| formula | symmetry | system | theory | remark | result |
|---|---|---|---|---|---|
| cubic O3Y2 | Ia-3, No. 206 | Hf_{Y}–H_{i} complex, charge -1, spin 1/2, on the Y site with 6 O at a mean 2.28 Å, about C1 symmetry, nucleus: Y with 6 O at 2.23 to 2.45 Å, with the most spin | DD-PBE0 on HSE06 geometries | hardly checked against measurements for such a metal; the orbital term is left out, and may be large; the isotropic part lacks core polarization | isotropic ⁸⁹Y hyperfine coupling a -35.5 MHz; axial ⁸⁹Y hyperfine coupling b (A∥ = a + 2b) -3.78 MHz |
| tetragonal P42/nmc ZrO2 with Sr and Mo substituting 3.12% and 3.12% of the cations, respectively | - | σ = 0, single SQS configuration, Zr30SrMoO64 | HSE06 on r²SCAN+rVV10 geometries | the same calculation in r2SCAN+rVV10 missed its lab check | energy relative to the polar Pca21 phase 1.2 meV per formula unit |
| reaction H2* → 2 H* on Al-terminated Al3Ta(110) precovered with 8.6 CH3 per nm² | - | surface cell area 1.4 nm² | optB88-vdW//rev-vdW-DF2 | the same calculation in rev-vdW-DF2 missed its lab check on clean surfaces' barriers; the layer has a lower arrangement that the search missed; the saddle is mainly another motion than the bond's breaking | activation barrier from the adsorbed reactant 0.66 eV; energy of the transition state relative to the gas-phase reactant 0.58 eV |
| amorphous In-Ga-Zn oxide (In:Ga:Zn = 2:1:3) | - | O atom (neighbours Zn at 1.96 Å (which has 5 O), Zn at 2.06 Å (4 O), In at 2.17 Å (5 O), In at 2.31 Å (5 O)), defect-free, quenched sample 7, 1 eV broadening, energy scale calibrated to ZnO's measured peak | r²SCAN with half a core hole | such values missed their lab check; a learned potential made the glass | onset of the O K-edge absorption (where the cross-section reaches 0.25 Mb) 531.55 eV; centroid of the O K-edge absorption (over 528 to 548 eV) 538.33 eV; peak energy of the O K-edge absorption (the only peak) 535.4 eV |
| m-O2Zr | - | La_{Zr}–Ta_{Zr} complex, charge +1, spin 1/2, about C1 symmetry, nucleus: Zr with 7 O at 2.03 to 2.27 Å, 2.27 Å from the atom with the most spin | HSE06 | not checked against measurements; a lower, rearranged state exists | quadrupole coupling eQVzz/h of ⁹¹Zr -22.8 MHz; field-gradient asymmetry η 0.64 |
| Hf | P63/mmc | Pt migration by the vacancy mechanism, on Hf's site, paired with a vacancy of Hf | optB86b-vdW on r²SCAN geometries | the same calculation in r2SCAN missed its lab check on differences between solutes | activation energy of diffusion with equilibrium vacancies 3.04 eV; activation energy of diffusion at a fixed vacancy concentration 0.72 eV |
| C_O with added H near the a-SiO2/a-InGaZnO4 interface | - | in the amorphous InGaZnO4, 4.0 Å away from interface 1 | HISS | one site in one model; includes a wider rearrangement of the stack; an unsure charge correction; its depth differs with its charge; not checked against measurements | binding energy (positive if bound) relative to a free H atom (charge +4 before and after) 0.59 eV |
| α-Al2O3 | R-3c, No. 167 | Ga_{Al}–v_{O} complex, charge -1, spin 1/2, about C1 symmetry, nucleus: Al with 5 O at 1.87 to 2.02 Å, 2.59 Å from the atom with the most spin | HSE06 | the isotropic part lacks core polarization | isotropic ²⁷Al hyperfine coupling a 610 MHz; axial ²⁷Al hyperfine coupling b (A∥ = a + 2b) 23.5 MHz |
| clean Si0.5Ge0.5(001) with the 2×1 reconstruction | - | gain peak (mostly the Si-H stretch of SiH bonded to two Ge and Si) in the infrared difference spectrum (after less before, reacting groups only, field normal to the surface, 20 cm-1 line width) of the step SiH3CH3(g) → SiH2CH3* + H* (at the two atoms of one dimer (bare Si and bare Si)), cell area 2.5 nm² | r²SCAN+rVV10 | not checked against measurements; the product may have lower forms | infrared intensity gained (per cell, as that of one line of the same height) 12 km/mol |
| polar orthorhombic HfO2 (Pca2₁) with N on 3.12% of anion sites, charge-compensated by vacancies on 1.56% of O sites | - | (111) film at +2% biaxial strain, Hf32O61N2 cell, lowest unconstrained path found for polarization reversal in 32 formula units | HSE06 on r²SCAN+rVV10 geometries | - | calculated band gap (at the transition state) 5.18 eV |
| single H₂O (molecular or dissociated into 2 OH) in a-GaZnO (Ga:Zn = 1:2) | - | at a site beside a void where it rests at charge 0 as two hydroxyls, with O bonded to Ga at 1.92 Å, Zn at 2.00 Å, Zn at 2.19 Å, and O bonded to Ga at 1.86 Å, Zn at 1.95 Å | r²SCAN | a learned potential made the glass; not checked against measurements, and a related check on crystals missed; one site in one model | energy as two hydroxyls less that as the whole molecule -0.22 eV |
| amorphous SiO2 with a surface OH density of 4.1 nm⁻² | - | band of the antisymmetric Si-O stretch of OH bonded to Si (mixed with the bend of OH bonded to Si; one mode per cell) at the reacting site after the step O-H* + SiMe3Cl → O-SiMe3* + HCl, cell area 1.5 nm² | rev-vdW-DF2 | one small patch, and a learned potential made the glass; the product may have lower forms | mean length of the stretching bonds 1.617 Å |
| an intermediate of the gas-phase ligand exchange Rh(EtCp)(cod) + AlCl3 → Rh(cod)Cl + Al(EtCp)Cl2 | - | singlet, with both the old and the new bonds; cod: 1,5-cyclooctadiene | PBE0-D3(BJ)//ωB97X-D3(BJ) | not checked against measurements | enthalpy at 298 K relative to the separated reactants -52.4 kJ/mol |
| clean GaN(10-10) surface | - | ordered monolayer of the alcohol C8H18O (R-OH → RO* + H*, R = octyl, H* on a surface anion), 2.43 × 10¹⁴ molecules/cm², 2 per cell | BEEF-vdW on rev-vdW-DF2 geometries | not checked against measurements | reaction energy per molecule (from the uncoated surface and the gas, negative if favourable) -2.69 eV |
| Al on Si's site near the interface of SiO2 on the polar faces of 4H-SiC | - | 5.9 Å into the 4H-SiC from interface 1, the Si face, (0001), of 4H-SiC against SiO2, at a site bonded to 4 C | TASK | one site in one model; shallow levels aren't counted | stable charge with the Fermi level at the VBM of 4H-SiC 0.00 e; stable charge with the Fermi level at the CBM of 4H-SiC -1 e |
| a-InGaZnO4 (6.9 OH/nm²) | - | Ga atom (in C2H5Ga; bonded to C, and to 3 O of the surface) of the adsorbed product of the step O-H* + O-GaEt2* → (O)2GaEt* + C2H6 (earlier: GaEt3 binds at O-H and loses Et as C2H6), adsorbate coverage of 0.86 per nm² | r²SCAN on r²SCAN+rVV10 geometries | one small patch, and a learned potential made the glass; the surface is metastable, as it has a lower form; the product may have lower forms | Bader charge of Ga (ground state) 1.62 e; Bader charge of Ga (with the core hole, counting its charge) 1.96 e; adsorbate's gain of Bader electrons with the core hole (which overstates the charge transfer) 0.39 |
| an O vacancy near the interface of amorphous Al2O3 on ZnO(11-20) | - | 5.6 Å into the ZnO from interface 2, at a site bonded to 4 Zn | HSE06 | one site in one model; a metastable level; this method missed its lab check | transition level above valence band of amorphous Al2O3 (+1/0) 1.94 eV; transition level below conduction band of amorphous Al2O3 (+1/0) 3.50 eV |
| TiAl | P4/mmm | free-standing 1.27 nm thick (110) film, indices of the four-atom cell, 9 atomic layers, both faces Al-terminated, 300 K, current along [001] | PBEsol on rescaled r²SCAN geometries | not checked against measurements; a lower magnetic state may have been missed | ballistic conductance per width (Fermi level shifted by -0.2 eV) 9.76 G₀/nm; ballistic conductance per width (Fermi level shifted by -0.1 eV) 9.60 G₀/nm; ballistic conductance per width (Fermi level shifted by +0.1 eV) 8.13 G₀/nm; ballistic conductance per width (Fermi level shifted by +0.2 eV) 9.52 G₀/nm |
| grain boundary diffusion of Al along the Σ7 (321)[-111] symmetric tilt boundary in fcc Cu | - | - | RPBE | the same calculation in r2SCAN missed its lab check | energy of the substitutional Al above the most stable state of Al there 0.00 eV; energy of the pair of substitutional Al and a vacancy on Cu sites above the most stable state of Al there 0.27 eV; energy of the Al interstitial or interstitialcy above the most stable state of Al there 0.46 eV |
| Bi3SbTe6 | R-3m | interstitial Si, an ordered alloy | r²SCAN+rVV10 with HSE06 band edges | a lower state may be missing; this method missed its lab check on levels | zero phonon line (hole capture at charge +3) 0.45 eV; relaxation energy (hole capture at charge +3) 0.18 eV; mean phonon energy (hole capture at charge +3) 15 meV; lower bound on the Huang Rhys factor (hole capture at charge +3) 12.1; classical barrier to nonradiative capture (hole capture at charge +3) 0.10 eV; emission width at 300 K (hole capture at charge +3) 0.23 eV |
| dissociation of adsorbed CH3CH2CH2CH3 into adsorbed CH3CH2CH2CH2 and H on the Co/Si-terminated CoSi2(110) surface | - | - | harmonic transition-state theory on r²SCAN+rVV10//rev-vdW-DF2 | the same calculation in rev-vdW-DF2 missed its lab check on barriers | log10 of the forward rate constant in s⁻¹ (200 °C) 2.1; log10 of the forward rate constant in s⁻¹ (300 °C) 3.8; log10 of the forward rate constant in s⁻¹ (400 °C) 5.0; log10 of the backward rate constant in s⁻¹ (300 °C, per site at unit coverages) 3.4; log10 of the reaction probability per collision from the gas (300 °C) -7.7 |
| bare Ru(0001) surface | - | band of the symmetric Ru-O stretch of O bonded to two Ru (one mode per cell) at the reacting site after the step RuO4 → RuO3* + O*, cell area 1.0 nm² | r²SCAN+rVV10 | the product may have lower forms | mean length of the stretching bonds 1.870 Å; Cartesian force constant between the bond's two atoms (along the bond) 14.6 eV/Å² |
| pristine Rh(111) | - | Cl atom (bonded to Nb) of intact adsorbed NbCl5, adsorbate coverage of 1.01 per nm² | PBEsol ΔSCF on r²SCAN+rVV10 geometries | not checked against measurements; at best metastable, as a reacted form is lower; a charge-transfer final state, so the main line may lie higher | core-level Cl 2p3/2 binding-energy shift (relative to Cl bonded to Nb in gaseous NbCl5, a mean over 5 such atoms, after adding the adsorbate-free surface's work function) -2.98 eV |
| amorphous oxide with a metal composition of In:Ga:Zn = 3:1:1 | - | O atom (bonded to 2 In and 1 Ga; 2.83 Å from the defect) at interstitial H (charge +1; as a hydroxyl; nearest metals In at 2.6 Å, In at 2.6 Å, In at 2.6 Å, Ga at 2.7 Å and In at 2.8 Å) | LAK on r²SCAN geometries | such values missed their lab check; a learned potential made the glass; includes a lasting rearrangement of the glass | quadrupole coupling C_Q of ¹⁷O 5.60 MHz |
| amorphous Ga-Zn mixed oxide with a molar Ga-to-Zn ratio of 5:1 | - | O atom (bonded to 2 Ga and 1 Zn; 3.22 Å from the defect) at interstitial H (charge -1; as a hydroxyl; nearest metals Ga at 2.5 Å, Ga at 2.8 Å, Ga at 2.8 Å, Ga at 2.8 Å and Zn at 3.2 Å) | r²SCAN | not checked against measurements; a learned potential made the glass; metals trap two of the electrons; without the cell's charged background, about 0.2 eV higher per unit of positive charge; with the core hole its sign may differ | initial-state O 1s binding-energy shift (relative to its element's mean in the defect-free film) -0.24 eV; initial-state O 1s binding-energy shift (relative to the same atom without the defect) -0.19 eV |
| amorphous Si4O5N2 with one added W atom | - | averaged over the lowest-energy site in each cell | PBEsol on r²SCAN geometries | not checked against measurements; a learned potential made the glass | transition level above valence band (+3/+2) 0.06 eV; transition level above valence band (+2/+1) 0.74 eV; transition level above valence band (+1/0) 1.62 eV |
| NH3* → NH2* + H* on Mo(321) precovered with 10.8 F/nm² | - | surface cell area 1.11 nm² | rev-vdW-DF2 | this method missed its lab check on clean surfaces' barriers | activation barrier from the adsorbed reactant 0.99 eV; reverse activation barrier from the separately adsorbed products 1.17 eV; energy of the transition state less that on the clean surface, both relative to the gas 0.72 eV |
| heavily doped ZnTe (F-43m) with 1.56% substitution of Te by P ([P] = 2.8×10²⁰ cm⁻³) | - | ordered doping with neutral centers, lattice parameters constrained to undoped r2SCAN+rVV10 values, excluding spin-orbit coupling | TASK on r²SCAN geometries | not checked against measurements | Fermi level below the valence band edge (undoped host with as many holes in jellium) 0.104 eV |
| N diffusion into the Ni/Si-terminated NiSi(010) surface | - | cell axes with b < a < c, weakest-bound atom of 10.4 N/nm² adsorbed (6 per cell), the other adatoms kept on the surface, from the most stable surface site into the most stable site within the top 2.15 Å | r²SCAN+rVV10 on rescaled rev-vdW-DF2 geometries | not checked against measurements; a lower route may have been missed; the saddle leads to a state with a displaced host atom | overall barrier (without zero-point energy) 1.72 eV |
| HfSiO4 | I41/amd | Al on Si's site next to Si on Hf's site, charge 0, spin 1/2, about C1 symmetry, nucleus: O with 1 Si at 1.64 Å and 1 Hf at 2.12 Å, 2.18 Å from the atom with the most spin | r²SCAN on HSE06 geometries | a lower, rearranged state exists; in a test radical the isotropic part was over 25% off the all-electron value | isotropic ¹⁷O hyperfine coupling a -105 MHz; axial ¹⁷O hyperfine coupling b (A∥ = a + 2b) -70.5 MHz |
| Hf–O bond cleavage in HfF3-OHf(OH)3 (a cluster model of HfO2) by H3PO4 in aqueous solution | - | 3 added explicit waters, c(etchant) = 1 mol/L, via initial addition of the new group to the metal | LC-ωPBE-D3(BJ)/SMD//B3LYP-D4 | this method missed its lab check; the metal has fewer neighbors than in many solids, so may react far more easily than its film; the metal may hold too few waters; ωB97M-V's barriers on metals are below measured ones; forms with a further bridge, which can be much lower, were left out | Gibbs energy barrier at 25 °C (largest rise from the reactants or any minimum reached first) 51.9 kJ/mol; log10 of the Eyring rate per bond in s⁻¹ (25 °C, 1 mol/L of etchant) 3.7 |
| Ge(110) surface with each topmost Ge atom bonded to one H atom | - | etch step (*Ge)(*GeH)Ge(OH)2 + HF(g) → (*Ge)GeF(OH)2 + *GeH2 (HF breaking the Ge-Ge chain bond; once the site has reacted with 1 H2O), 1.36 nm² surface cell | RPBE//r²SCAN+rVV10 | not checked against measurements | adsorption energy before reaction (negative if bound) -0.30 eV; reaction energy (from the separated reactants to the product) 0.78 eV; reaction energy (from the separated reactants to the product, at the best site found) 0.52 eV |